O$_{2}$* on Ru(10-15) at an acac precoverage of 1.8 nm⁻², 1.69 nm² cell, acac: acetylacetonate
functional: rev-vdW-DF2
remark: this method missed its lab check on clean surfaces; an adsorbed state may be short-lived; only a state on top of the layer, and a chemisorbed one may have been missed; it may split as it lands
adsorption energy (negative values indicate binding): -0.14 eV

adsorbate-free hexagonal La$_{2}$O$_{3}$(0001), C atom (bonded to H and 2 C, and to La of the surface) of intact adsorbed hexafluoroacetylacetone (enol), surface coverage 0.83 nm⁻²
functional: HSE06 ΔSCF on r²SCAN+rVV10 geometries
remark: its lab check passed, but had no case like this; a little less sure, as it converged slowly
C 1s binding energy (referenced to the vacuum level of the adsorbate-free surface, calibrated to one measured line): 289.02 eV

a 5-atom Mg cluster on bare GaAs(110), lowest form found, unreacted with the surface
functional: DFT-PBEsol
remark: the same calculation in r2SCAN+rVV10 missed its lab check; a larger cell may hold a lower, longer shape; a cluster fell apart in this method; the flat form isn't level
ΔE for detaching one adatom to infinite separation on the surface: 0.49 eV

zinc-blende GaP (F-43m), Ti on Ga's site, net spin 1 μB at charge 0 and 2 μB at charge -1
functional: DD-r²SCAN
acceptor level (0/1−) above E$_{v}$: 1.52 eV
acceptor level (0/1−) below E$_{c}$: 0.83 eV
experiment: GaP (F-43m): defect level below the conduction band = 0.5 eV (for Ti, acceptor, substitutional, DLTS and DLOS), defect level below the conduction band = 0.5 eV (for Ti, acceptor)

alpha-Al$_{2}$O$_{3}$ (R-3c), v$_{O}$–La$_{Al}$ complex, charge -1, spin 1/2, about C1 symmetry, nucleus: La with 9 O at 2.21 to 3.03 Å, part of the defect and with the most spin
functional: PBEsol on HSE06 geometries
remark: hardly checked against measurements for such a metal; the orbital term is left out, and may be large; the isotropic part lacks core polarization
¹³⁹La isotropic hyperfine coupling constant: -3.55 MHz
anisotropic HF constant b of ¹³⁹La (defined by A∥ = a + 2b): 28.8 MHz

NiSi (Pnma), randomly placed Zn atoms on Si sites, 6.2 per 100 lattice sites, or 12% of the Si sites, atoms at rest, averaged over directions
functional: r²SCAN + Kubo-Greenwood on PBEsol geometries
remark: a cell changed shape, which a film might not allow
residual resistivity ρ$_{0}$: 21.6 μΩ·cm
specific residual resistivity of the defects ρ$_{0}$/c: 3.5 μΩ cm per % of sites

the reaction CH3CH2OH* → CH2CH2OH* + H* on Mo(110) precovered with 8.9 Cl per nm², 1.12 nm² cell
functional: harmonic transition-state theory on RPBE//rev-vdW-DF2
remark: the layer rearranges into a higher form than its reference, and a lower one may exist
log₁₀(k_−1/s⁻¹), reverse step, per site with θ = 1 for each reacting adsorbate, T = 300 °C: 11.4
log10 γ (reaction probability per gas-phase collision with the surface, no blocking by the layer, 300 °C): -28.3

H-transfer step from adsorbed CH$_{3}$CHI to the Cu(111) surface, CH$_{3}$CHI* → CH$_{2}$CHI* + H*
functional: RPBE//rev-vdW-DF2
remark: not checked against measurements
reaction energy with each species adsorbed separately: 0.54 eV

hydroxyl-covered monoclinic ZrO$_{2}$(001) with a bridging OH density of 7.5 × 10¹⁴ cm⁻², Ta atom (in C12H29N3Ta; bonded to 3 N, and to 3 O of the surface) of the adsorbed product of the step O-H* + Ta(NtBu)(NEt2)3 → O-Ta(NtBu)(NEt2)2* + HNEt2, surface coverage 0.93 nm⁻²
functional: PBEsol ΔSCF on r²SCAN+rVV10 geometries
remark: its lab check passed, but had no case like this; its calibration, in a metal, may not carry over; the product may have lower forms; less sure for a transition metal in a compound
Ta 4f7/2 binding energy (referenced to the vacuum level of the adsorbate-free surface, calibrated to one measured line): 28.73 eV

indium adatom on free-standing single-layer 1T-SnSe$_{2}$
functional: DFT-HSE06
remark: such sites, shapes and spins missed their lab check
total spin moment, charge state +2: 1 μ_B
nearest-neighbor In–Se distance in charge state +2: 2.70 Å
In height above the top atomic layer in charge state +2: 1.64 Å
Bader charge of In for the defect in charge state +2: 0.93 e
total spin moment, charge state +1: 0.0 μ_B
nearest-neighbor In–Se distance in charge state +1: 3.08 Å

SiH3Cl adsorbed on Si-terminated IrSi(011) (axes b < a < c) precovered with 4.4 PF3 per nm², surface cell area 1.57 nm²
functional: rev-vdW-DF2
d(Si–H) in the adsorbate: 1.49 Å
d(Si–Cl) in the adsorbate: 2.07 Å

substitutional Mo on the Al site near the interface of amorphous Al$_{2}$O$_{3}$ on monolayer MoS$_{2}$, 2.3 Å deep in the a-Al$_{2}$O$_{3}$ layer measured from interface 1, bonded to 4 O
functional: HISS
remark: one site in one model; shallow levels aren't counted; includes a wider rearrangement of the stack
lowest-energy charge state when the Fermi level lies at the monolayer MoS$_{2}$ valence-band edge: 3 e
lowest-energy charge state when the Fermi level is at the conduction band edge of the MoS$_{2}$ monolayer: 1 e

the aqueous cleavage of the Si-O bond of Si(OSiH3)2(OH)-OH (a cluster model of SiO2) by HO2⁻ (keeping its O-O bond), 3 further explicit waters, etchant at 1 mol/L, an alternative to the lowest path found, associative path
functional: LC-ωPBE-D3(BJ)/SMD//B3LYP-D4
remark: this method missed its lab check
Gibbs energy of activation at 25 °C taken as the largest increase from the reactants or any preceding minimum: 76.3 kJ mol⁻¹

F⁻-induced Si–O bond scission in the SiO$_{2}$ model cluster Si(OH)$_{2}$F-OSiH$_{3}$ in water, with 6 extra explicit water molecules and 1 M etchant, via an associative route
functional: LC-ωPBE-D3(BJ)/SMD//B3LYP-D4
remark: this method missed its lab check
Gibbs free energy of association of the separated reactants into the reactant complex at 25 °C: 2.1 kJ mol⁻¹
ΔG$_{TS1}$ relative to the sum of the isolated reactants (Si–F bond making, T = 25 °C): 30.0 kJ mol⁻¹
ΔG(INT) vs. separated reactants (adduct, 25 °C): -0.2 kJ mol⁻¹
Gibbs free energy of TS2 (Si–O bond cleavage) relative to the separated reactants at 25 °C: 65.2 kJ mol⁻¹
ΔG of the product complex vs. separated reactants (25 °C): 23.5 kJ mol⁻¹

Si, Cr$_{i}$–Au$_{Si}$ complex, M$_{tot}$ = 2 μ_B at q = +1, M$_{tot}$ = 3 μ_B at q = 0
functional: HSE06 + one-dimensional multiphonon theory
remark: may be a broken-symmetry spin state; other routes probably dominate; such values missed their lab check badly, and real capture can be far faster
hole capture cross-section σ$_{p}$ at 300 K via direct multiphonon emission, defect charge q = 0 before capture: 2.2e-15 cm²
hole capture cross-section σ$_{p}$ at 150 K via direct multiphonon emission, defect charge q = 0 before capture: 1.4e-15 cm²
hole capture cross-section σ$_{p}$ at 450 K via direct multiphonon emission, defect charge q = 0 before capture: 3.1e-15 cm²
nonradiative hole capture coefficient at 300 K, direct multiphonon emission, for a centre initially in charge state 0: 3.5e-08 cm³/s
thermal activation energy of σ$_{p}$ near 300 K, hole capture by the defect in charge state 0: 0.02 eV

near-interface Ga dangling bond (three N neighbours) with an extra O, SiO$_{2}$ on polar-face Al$_{0.25}$Ga$_{0.75}$N, depth 0.6 Å in Al$_{0.25}$Ga$_{0.75}$N from interface 1 between metal-polar (0001) Al$_{0.25}$Ga$_{0.75}$N and SiO$_{2}$
functional: HISS
remark: one site in one model; a metastable level in HSE06; a lower structure may be missing; the passivant also bonds to other atoms; the passivant doesn't stay bonded at the defect; the defect moves or rebonds away from this site; the same calculation in HSE06 missed its lab check
E(+1/0) − E$_{V}$, with E$_{V}$ of Al$_{0.25}$Ga$_{0.75}$N: 2.17 eV

orthorhombic Sb$_{2}$S$_{3}$, H$_{i}$ defect
functional: DD-RSH-CAM
remark: a lower state may be missing; this method missed its lab check
maximum stable charge state: 1 e
lowest value of q among the stable charge states: -1 e

amorphous oxide of Ga and Zn in the atomic ratio 1:2, O atom (bonded to 1 Ga and 2 Zn at 1.84 to 1.90 Å), pristine structure from quench run 5
functional: r²SCAN with semicore states
remark: such values missed their lab check; a learned potential made the glass
¹⁷O quadrupole coupling constant (C_Q): 3.94 MHz

slab model of the orthorhombic Pca21 Hf$_{0.5}$Zr$_{0.5}$O$_{2}$ (011) surface (free-standing, 16 cation layers), polar axis along c, alternating Hf and Zr planes, clean surfaces
functional: r²SCAN+rVV10
remark: not checked against measurements; it may have no barrier to the lower form; only metastable
mean QTAIM charge of the cations in cation plane 7 from the surface at the positive end of the polarization: 2.67 e
mean QTAIM charge of the cations in cation plane 8 from the surface at the positive end of the polarization: 2.67 e
mean QTAIM charge of the cations in cation plane 9 from the surface at the positive end of the polarization: 2.67 e
mean QTAIM charge of the cations in cation plane 10 from the surface at the positive end of the polarization: 2.67 e
mean QTAIM charge of the cations in cation plane 11 from the surface at the positive end of the polarization: 2.67 e
mean QTAIM charge of the cations in cation plane 12 from the surface at the positive end of the polarization: 2.67 e

amorphous Al$_{2}$O$_{3}$ with an orthorhombic Hf$_{0.5}$Zr$_{0.5}$O$_{2}$(100) overlayer, Al atom (bonded to 5 O at 1.79 to 1.90 Å; 2.3 Å from the defect's centre; 0.8 Å into the amorphous Al2O3 from the interface) at an O vacancy (charge -1; spin moment 1 μB; at the interface) in a stack
functional: PBEsol ΔSCF on HSE06 geometries
remark: atoms' shifts narrowly missed their lab check; one small model of the interface; the alloy is an ordered stand-in; the frozen core made Al's shifts 12% off in test molecules
initial-state contribution to the Al 2p core-level shift relative to the mean line position inside defect-free amorphous Al$_{2}$O$_{3}$: -0.41 eV
screening contribution to the Al 2p binding-energy shift with respect to the average inside the a-Al$_{2}$O$_{3}$ without the defect: -0.43 eV

vapor-phase ligand metathesis of RuOF$_{4}$ with AlI$_{3}$ giving RuOF$_{3}$I and AlFI$_{2}$
functional: transition-state theory with Eckart tunneling on r²SCAN-D4//ωB97X-D3(BJ)
remark: not checked against measurements; in ωB97M-V at 300 °C it's limited by collisions, so only an upper bound; overstated, as the saddle lies below the reactants
log10 rate constant (cm3 molecule-1 s-1, 100 °C, high-P limit): -9.7
log10 rate constant (cm3 molecule-1 s-1, 200 °C, high-P limit): -9.7
log10 rate constant (cm3 molecule-1 s-1, 300 °C, high-P limit): -9.6
log10 rate constant (cm3 molecule-1 s-1, 400 °C, high-P limit): -9.6

(001) facet of monoclinic-phase HfO$_{2}$, fluorinated to 7.6 bridging F per nm², C atom (in C6H15O3Si; bonded to 2 H, O and C; one of 3 alike) of reacted Si(OEt)4 (split into C6H15O3Si (on Hf and O) and C2H5O (on Hf)), surface coverage 0.95 nm⁻²
functional: r²SCAN on r²SCAN+rVV10 geometries
remark: one of several forms of this termination; the surface is metastable, as it has a lower form; other products may be lower
Bader effective charge of carbon in the ground state: 0.46 e
q$_{Bader}$(C) with the core hole (hole charge included): -0.57 e
Bader electron gain ΔN of the adsorbate in response to core ionization (overestimates the transferred charge): 0.11
spread of initial-state C 1s binding-energy shifts over like sites (maximum minus minimum): 0.12 eV

InAl3As4 (P-43m), Ba on Al's site, an ordered alloy
functional: DFT-r2SCAN
remark: the spin is unsure
unpaired electron count at charge 0: 1
unpaired electron count at charge -1: 0.0

diamond(100)-(2×1), with one H on each dimer atom, band of the C-H stretch of CH bonded to three C (16 modes per cell), 1.0 nm² cell
functional: DFT-PBEsol
remark: not checked against measurements; rough, from few k-points
in-plane IR intensity per cell (x + y): 380 km/mol